| Formula | Space group | Method | Result |
|---|---|---|---|
| trigonal Tb2GeBr2 | P-3m1, trigonal | r2SCAN+rVV10 | effective mass of electrons in the (001) plane 0.21 m₀; electron effective mass along [001] 1.1 m₀ |
| triclinic Sr(AsF6)F | P-1, triclinic | r2SCAN | effective mass of electrons at an angle of 8° to [01−1] 0.91 m₀; effective mass of electrons at an angle of 5° to [1−1−1] 1.0 m₀; effective electron mass at 23° to the a* axis 1.2 m₀ |
| triclinic C15H14CoN2O4 | P-1, triclinic | r2SCAN+rVV10 | effective mass of electrons at an angle of 3° to [101] 1.2 m₀; effective mass of electrons at an angle of 12° to [10−1] 9.2 m₀; electron effective mass at 12° from the normal to the ac plane 47 m₀ |
| monoclinic Sr2VO3(PO4) | Cm, monoclinic | r2SCAN | m_e* (14° from c*) 5.2 m₀; electron effective mass along the b axis 11 m₀; electron effective mass m_e* at 14° from a 18 m₀ |
| monoclinic C7H7BrO | P2_1, monoclinic | r2SCAN+rVV10 | electron effective mass along the b axis 1.1 m₀; electron effective mass along [10−1] 1.7 m₀; effective electron mass at 25° to the a* axis 3.1 m₀ |
| tetragonal NaCu2CmF8 | I422, tetragonal | r2SCAN | effective mass of electrons in the (001) plane 5.2 m₀; electron effective mass along [001] 1.8 m₀ |
| triclinic C30H32N6O2 | P-1, triclinic | r2SCAN+rVV10 | electron effective mass at 2° from the b axis 1.7 m₀; effective electron mass at 7° to the a* axis 23 m₀ |
| orthorhombic C5H9N2O8Tb | C222_1, orthorhombic | r2SCAN+rVV10 | electron effective mass along [001] 3.1 m₀; electron effective mass m_e* along the a direction 7.3 m₀ |